formula, symmetry, case, method, ΔE_f [eV/atom], measured
trigonal sulfur trioxide, P3_1, -, r2SCAN+rVV10, -1.14, "SO3 (β, P21/c): formation enthalpy = -454.5 kJ/mol (298 K)"
K12Fe24O41, P-3m1, -, r2SCAN+U, -1.73, -
Pt2B, Fm-3m, -, DFT (r2SCAN), -0.23, -
Ta5Ge3B, P63/mcm, -, DFT (r2SCAN), -0.50, -
cubic ordered LaMg0.5Zn0.5, Fm-3m, -, DFT (r2SCAN), -0.18, -
rhombohedral BaPb3, R-3m, -, r2SCAN+rVV10, -0.50, formation enthalpy = -176 kJ/mol
cubic Fe6ZnAs, Fm-3m, -, DFT (r2SCAN), -0.03, -
orthorhombic CsTl4F5, Ama2, -, DFT (PBE), -1.89, -
KFe(CN)2, C2/m, -, DFT (r2SCAN), 0.09, -
CdMnI4, C2/m, -, r2SCAN+U+rVV10, -0.78, -
L12 Ni3Ge, -, -, DFT (r2SCAN), -0.24, formation enthalpy = -117 kJ/mol
orthorhombic ScCrO2(OH)2, Fdd2, -, hybrid DFT (HSE06), -2.27, -
cubic beryllium fluoride, I-43m, -, DFT (r2SCAN), -3.49, BeF2 (amorphous): formation enthalpy = -1022 kJ/mol
orthorhombic SrCdGe, Pnma, -, DFT (r2SCAN), -0.56, -
tetragonal Sc2ZnSi2, P4/mbm, -, DFT (r2SCAN), -0.70, -
cubic Rb4AgAu3, Im-3m, -, DFT (r2SCAN), -0.19, -
orthorhombic LuCoH4, Cmcm, -, DFT (r2SCAN), -0.41, -
cubic AuAl, P2_13, -, DFT (r2SCAN), -0.31, "AuAl (phase not stated): formation enthalpy = -18.5 kcal/mol, or -0.401 eV/atom (298 K)"
orthorhombic SrMn2O4, Cmmm, -, DFT (r2SCAN), -2.29, -
tetragonal SrTcRhSi2, P4/nmm, spin polarisation off, DFT (r2SCAN), -0.70, -
Rb2O, P21/c, -, r2SCAN+rVV10, -1.10, Rb2O (Fm-3m): formation enthalpy = -339 kJ/mol (298 K)
rhombohedral HfTaFe3Co, R3m, -, DFT (r2SCAN), -0.15, -
hexagonal potassium tetrafluoroferrate(III), P-6m2, -, r2SCAN+U, -2.76, -
o-terbium manganite, -, -, r2SCAN+U, -3.06, -
Y4Th3Te12, Cm, -, r2SCAN+rVV10, -1.51, -
HP-bismuth oxide, P31c, -, DFT (PBE), -1.15, Bi2O3 (P21/c): formation enthalpy = -573.9 kJ/mol
PbTiO3, Fd-3m, -, r2SCAN+rVV10, -2.39, "PbTiO3 (distorted CaTiO3 type, P4mm): formation enthalpy = -286.5 kcal/mol, or -2.485 eV/atom (298 K)"
orthorhombic LaAsTe, Pnma, -, DFT (r2SCAN), -1.50, -
monoclinic AuVO4, C2/c, -, DFT (r2SCAN), -1.50, -
monoclinic Au3O2(CO3), C2/m, -, r2SCAN+rVV10, -0.49, -
orthorhombic CuHgSBr, Pmma, -, DFT (PBE), -0.29, -
NaBe4O4, P-6m2, -, r2SCAN+rVV10, -2.42, -